DFT results

Al (space group Fm$\bar{3}$m, No. 225), isolated 1.15 nm thick (111) slab, 5 atomic layers thick, top surface covered by an ordered oxygen overlayer at 7.3 atoms nm⁻² by PBEsol on rescaled r2SCAN geometries -> DOS at E$_{F}$ per conductor atom 0.410 states/(eV atom)
Si (space group Fd$\bar{3}$m, No. 227), ordered alloy formed by replacing 1 out of every 16 Si atoms with C, neutral Si$_{15}$C supercell, space group F$\bar{4}$3m, uniaxial tension along [111], all other stress components relaxed by r2SCAN meta-GGA -> volume change at 1% tensile strain 0.7 %, volume change at 2.5% tensile strain 1.7 %, volume change at 5% tensile strain 3.4 %, volume change at 7.5% tensile strain 5.2 %, volume change at 8.8% tensile strain 6.2 %, volume change at 10% tensile strain 7.1 %
self-trapped holes (peroxide, charge state +2) in amorphous In-Ga-O (In:Ga = 2:1), average for sites at the top of the valence band, Fermi energy at the bottom of the conduction band, relative to the film without the defect by HISS (remark: a learned potential made the glass; not checked against measurements, and a related check on crystals missed) -> energy required to form the defect in charge state +2 3.46 eV
clean Mo(110) surface, MoOF4 adsorbed on a full inhibitor layer of butanethiol (bound by BuSH → C4H9S* + ½ H2; 5.9 per nm²), surface cell area 1.54 nm² by transition-state theory on rev-vdW-DF2//r2SCAN+rVV10 (remark: not checked against measurements; it binds more strongly between the inhibitors; rates may be too high at low temperature; the adsorbed precursor is ionized, so this holds only at about one per cell; with estimated vibrations) -> activation energy for molecular desorption from the Arrhenius equation at 400 °C 0.90 eV, common logarithm of k$_{des}$ in s⁻¹ for the molecularly adsorbed species leaving intact at 250 °C 7.3, common logarithm of k$_{des}$ in s⁻¹ for the molecularly adsorbed species leaving intact at 400 °C 9.2, common logarithm of k$_{des}$ in s⁻¹ for the molecularly adsorbed species leaving intact at 550 °C 10.4
amorphous InGaZnO4 (cooled at 3 K/ps), Ga atom (neighbours O at 1.84, 1.87 and 1.89 Å; H at 1.52 Å; nearest metal Zn at 2.97 Å; 1.52 Å from the defect) at an O vacancy holding one H (charge -1; as H on metal; the missing O was bonded to 1 In, 1 Ga and 2 Zn; nearest metals Ga at 1.2 Å, Ga at 1.7 Å, Ga at 2.8 Å, Zn at 3.0 Å and In at 3.3 Å) by HSE06 ΔSCF on r2SCAN geometries (remark: not checked against measurements; a learned potential made the glass; it may ionize in a larger cell; metals trap two of the electrons, and in HSE06 such forms are almost never as stable as charge +1; without the cell's charged background, about 0.2 eV higher per unit of positive charge) -> Ga 2p core-level shift (CLS) from the mean Ga binding energy in the pristine film 0.04 eV
Zn-O bond-breaking reaction between H$_{3}$PO$_{4}$ and Zn(OH)(H$_{2}$O)$_{2}$-OGa(OH)$_{2}$(H$_{2}$O) in water (model cluster for oxides of In, Ga, Zn or Sn, including IGZO and ITO), with 3 extra explicit water molecules and 1 M etchant, route where the new group first attaches to the metal by ωB97M-V/SMD//B3LYP-D4 (remark: this method missed its lab check; the metal has fewer neighbors than in many solids, so may react far more easily than its film; the metal may hold too few waters; ωB97M-V's barriers on metals are below measured ones; forms with a further bridge, which can be much lower, were left out) -> electronic part (gas phase) of the Gibbs activation barrier at 25 °C 36.4 kJ mol⁻¹, continuum solvation contribution to the Gibbs energy of activation at 25 °C -9.6 kJ mol⁻¹, ZPE contribution to ΔG‡ at 25 °C -6.6 kJ mol⁻¹, thermal correction to ΔH‡ at 25 °C (ZPE not included) -1.6 kJ mol⁻¹, ΔG‡ − ΔH‡ at 25 °C (entropic term, −TΔS‡) 1.3 kJ mol⁻¹
Br in place of one Si atom in the top plane of the Mo/Si-terminated tetragonal MoSi2(110) surface, relaxed Br position: off-site by RPBE on rescaled rev-vdW-DF2 geometries (remark: the same calculation in rev-vdW-DF2 missed its lab check on pure metals) -> E$_{f}$(Br_Si) vs. HBr(g) − 0.5 H$_{2}$(g) and solid Si -0.20 eV, E$_{seg}$ (vs. equivalent site 4.5 Å deep, negative when this site is preferred) -4.87 eV
CH$_{2}$N* → CH$_{2}$* + N* on the Si-terminated NiSi$_{2}$(111) surface by harmonic transition-state theory on r2SCAN+rVV10//rev-vdW-DF2 (remark: the same calculation in rev-vdW-DF2 missed its lab check on barriers) -> log10 k$_{f}$(200 °C) in s⁻¹ -5.7, log10 k$_{f}$(300 °C) in s⁻¹ -2.6, log10 k$_{f}$(400 °C) in s⁻¹ -0.3, log10(k$_{rev}$/s⁻¹) at 300 °C, per site at unit coverages 8.1
gaseous Co(CO)(NO)(N2), name: carbonyl(dinitrogen)(nitrosyl)cobalt by B2GP-PLYP-D3(BJ)//ωB97X-D3(BJ) (remark: not checked against measurements; the double hybrid and the other functionals disagree) -> adiabatic electron affinity (AEA) 0.57 eV
TiSi$_{2}$ (space group Fddd, No. 70), randomly distributed Si vacancies, defect-to-lattice-site ratio 11.9:100, corresponding to 18% of the silicon positions by DFT (PBEsol) (remark: the lattice partly rebuilt itself on relaxing; a cell changed shape, which a film might not allow; not fully relaxed) -> root-mean-square displacement of atoms from their ideal lattice positions 0.64 Å, largest principal strain against the perfect crystal at equal volume (in any cell, uncertain by up to 2 points) 6.9 %
ZrO$_{2}$ in the polar orthorhombic Pca2_1 structure with Ga replacing 3.12% and Sc replacing 3.12% of the cations, charge-balanced by vacancies on 1.56% of the O sites, zero stress, single Zr$_{30}$GaScO$_{63}$ SQS, homogeneous polarization switching via the tetragonal phase by DFT-LDA (remark: the same calculation in r2SCAN+rVV10 missed its lab check; real films switch at far lower fields) -> homogeneous-switching coercive field from the path's steepest slope, forward 10.1 MV/cm, E$_{c}$,int from the path's maximum slope, backward direction 8.3 MV/cm
glassy Ta$_{3}$N$_{5}$, reaction Ta-N + HF → Ta-F + H-N of one molecule with one Ta-N bond, single site chosen for a low-energy product: bond length 1.91 Å, Ta under attack bound to 4 N, departing N bound to 3 Ta with angles of 109° and 133° to that bond by r2SCAN+rVV10 (remark: a learned potential made the glass; other bonds change too; the molecule splits at another bond first; the attacked bond doesn't fully break) -> ZPE correction to the reaction energy (from the gas-phase molecule and pristine glass) 0.09 eV